Computed values

- La15ScMo8O48 (Cm): HSE volume 16.0 Å³ per atom